Simulation summary

We ran ωB97X-D3(BJ) on gaseous ReS3⁻ (singlet, anion of: rhenium trisulfide) and found that its ω_harm (mode 1 of 6, numbered by increasing wavenumber) is 99 cm-1, its ω_harm (mode 2 of 6, numbered by increasing wavenumber) is 162 cm-1, its ω_harm (mode 3 of 6, numbered by increasing wavenumber) is 162 cm-1, its ω_harm (mode 4 of 6, numbered by increasing wavenumber) is 550 cm-1, its ω_harm (mode 5 of 6, numbered by increasing wavenumber) is 558 cm-1 and its ω_harm (mode 6 of 6, numbered by increasing wavenumber) is 558 cm-1.